Computed values

According to r2SCAN meta-GGA, W at the Σ5 (001) twist grain boundary in bcc Mo (most stable site, one solute atom per 0.99 nm²) has a closest W-Mo separation at the solute atom of 2.69 Å, a W solute charge from Bader analysis of -0.16 e and an atomic volume of the W solute (Voronoi) of 15.8 Å3.